Calculated properties

Hf2Ir5Sn (Pbam), 193Ir Mössbauer spectrum / r2SCAN / average isomer shift relative to Ir metal 0.01 mm/s
Mg3Ag4Sn2 (No. 12) / r2SCAN / E_f -0.1 eV per atom
C7H7BO3 (No. 9) / r2SCAN+rVV10 / conduction-band effective mass 7.50 m0
CsMnO2 (C2/c) / r2SCAN+U / mean net atomic charge of Cs from Bader analysis 0.85 e / mean net atomic charge of Mn from Bader analysis 1.66 e / mean net atomic charge of O from Bader analysis -1.26 e
PbEuI4 (C2/m) / r2SCAN+rVV10 / average Bader volume per Pb atom 26.9 Å3 / average Bader volume per Eu atom 22.1 Å3 / average Bader volume per I atom 51.6 Å3
Mg2NiRh (No. 123) / r2SCAN / ρλ along the worst axis 14.4 ×10⁻¹⁶ Ω m²
Sc2Mg2AuHgZn2 (No. 115) / r2SCAN / volume-normalized absorption cross section of a small nanosphere in water (400–700 nm) 16 μm²/μm³ / volume-normalized absorption cross section of a small nanosphere in water (700–1350 nm) 5.9 μm²/μm³
La2Pd2Ag (No. 127) / r2SCAN / electric field gradient V_zz at La -3.33 ×10²¹ V/m² / EFG asymmetry parameter η at the La site 0.69 / absolute value of eQV_zz/h at the lanthanum nucleus 16.6 MHz / highest nuclear quadrupole resonance frequency of lanthanum 3.37 MHz / electric field gradient V_zz at Pd 8.87 ×10²¹ V/m² / EFG asymmetry parameter η at the Pd site 0.48